Computed values

## CaZnSSe (No. 156)
rSCAN results
computed band gap: 2.27 eV

## PbCdS2 (P3m1)
PW91 results
computed band gap: 1.07 eV

## In2Ga3As5 (No. 160)
r2SCAN+rVV10 results
computed band gap: 0.21 eV
expt.: Ga0.6In0.4As (alloy, F-43m): band gap = 0.9 eV (polycrystal, direct, n-type, extrapolated to 0 K, optical absorption)

## BaSrPb2O6 (No. 44), +1.5% shear strain between [100] and [010]
WC results
computed band gap: 0.30 eV

## Pd2Ni6Ge7Si (No. 6), -0.5% biaxial strain in the (001) plane
rSCAN results
computed band gap: 0.00 eV

## WMoO6 (Pm)
HSE06 results
computed band gap: 2.56 eV

## PbHg3SeTe3 (No. 123), at 3 GPa
PBE results
computed band gap: 0.00 eV

## KLaCrO3 (C2), +2.4% biaxial strain in the (001) plane
HSE06 results
computed band gap: 2.38 eV

## K2MgPbO4 (No. 216)
mBJ results
computed band gap: 3.14 eV

## Li4PtPdF12 (No. 166)
PBE0@PBE results
computed band gap: 4.54 eV

## LaAsO3 (No. 11)
HSE06 results
computed band gap: 3.95 eV

## SnSiC2 (P63mc), +0.75% uniaxial strain along [11-20]
HSE06@PBE results
computed band gap: 2.39 eV

## beta-Ge3N4 (No. 176)
PBE results
computed band gap: 1.86 eV

## SbO (No. 221)
r2SCAN results
computed band gap: 0.00 eV

## SnSi5C4Ge2 (P3m1), +3% biaxial strain in the (10-10) plane
GFN1-xTB (tight binding) results
computed band gap: 0.00 eV

## GeSi5N8 (Pm)
AM05 results
computed band gap: 3.83 eV

## cubic perovskite LaAlO3, -2% uniaxial strain along [001]
HSE06@PBE results
computed band gap: 4.94 eV
expt.: unstrained LaAlO3 (perovskite, R-3c): band gap = 5.6 eV

## WMo3S4Se4 (No. 156), +2% biaxial strain in the (0001) plane, other dimensions held
WC results
computed band gap: 0.21 eV

## T1-phase NaNbO3, -4.5% biaxial strain in the (001) plane, other dimensions held
PBEsol results
computed band gap: 1.86 eV
expt.: unstrained NaNbO3 (Pbcm): band gap = 3.48 eV

## HgZn3S3Se (P3m1)
PBE0@PBE results
computed band gap: 1.68 eV

## InScO3 (P63/mmc), +1.5% biaxial strain in the (0001) plane
HSE06 results
computed band gap: 3.79 eV

## CdSnSe2 (No. 187), at 6 GPa
r2SCAN+rVV10 results
computed band gap: 0.00 eV

## Hg6PAs3 (No. 166), on the lattice of Cd6PAs3
HSE03 results
computed band gap: 0.00 eV

## FePtNi3 (I4mm), +2% biaxial strain in the (001) plane
PBE results
computed band gap: 0.00 eV